Si(100)-(2×1), with one H on each dimer atom, reaction Si-H* + SiCl4 → Si-SiCl3* + HCl (ligand exchange on a hydrogen-ended surface), 1.18 nm² cell by transition-state theory on rev-vdW-DF2//r2SCAN+rVV10 (remark: not checked against measurements) -> log10 r (r in s⁻¹ per free site), from the gas phase at 1 Torr and 100 °C -18.9, log10 r (r in s⁻¹ per free site), from the gas phase at 1 Torr and 200 °C -14.4, log10 r (r in s⁻¹ per free site), from the gas phase at 1 Torr and 300 °C -11.5, log10 r (r in s⁻¹ per free site), from the gas phase at 1 Torr and 400 °C -9.4, log10 k_ads→TS (k in s⁻¹) at 100 °C -11.3, log10 k_ads→TS (k in s⁻¹) at 200 °C -6.2